{"formula": "monoclinic Ge₂ON₂", "sg": "Cc", "xc": "r2SCAN", "Ge 4s orbital occupancy per atom": 0.8, "centre of gravity of the occupied Ge 4s states with respect to the top of the valence band [eV]": -9.44, "Ge 4p orbital occupancy per atom": 1.1, "centre of gravity of the occupied Ge 4p states with respect to the top of the valence band [eV]": -4.32, "O 2p orbital occupancy per atom": 5.0, "centre of gravity of the occupied O 2p states with respect to the top of the valence band [eV]": -2.82}
{"formula": "TbAsSe", "sg": "Pnma", "xc": "r2SCAN", "shear modulus [GPa]": 53.4, "modulus of elasticity [GPa]": 131, "Poisson's ratio σ": 0.23, "mass density [g/cm^3]": 7.69, "K [GPa]": 80.3, "universal anisotropy index A^U": 0.37}